We ran rev-vdW-DF2 on the reaction Al(N(CH3)2)2(iPr-amd)* → Al(N(CH3)2)(iPr-amd)* + N(CH3)2* on Al-terminated Ni2Al3(10-11) (iPr-amd: N,N'-diisopropylacetamidinate) (remark: this method puts whole depositions too far uphill) and found that its reaction energy for separately adsorbed reactants and products is -0.74 eV.

When Si2Cl6* → SiCl2SiCl3* + Cl* over Si-terminated NbSi2(10-12) in the presence of 3.9 CH3O per nm² (lateral cell area: 1.53 nm²) is calculated with harmonic transition-state theory on RPBE//rev-vdW-DF2 (remark: the surface itself rearranges; the layer rearranges into a higher form than its reference, and a lower one may exist; an adsorbed state may be short-lived; may be too fast, as any rise to the separated fragments isn't counted; the reactant is unbound in this method, so this means little), the base-10 logarithm of the forward reaction rate constant in s⁻¹ at 200 °C is 5.6, the base-10 logarithm of the forward reaction rate constant in s⁻¹ at 300 °C is 6.8 and the base-10 logarithm of the forward reaction rate constant in s⁻¹ at 400 °C is 7.7.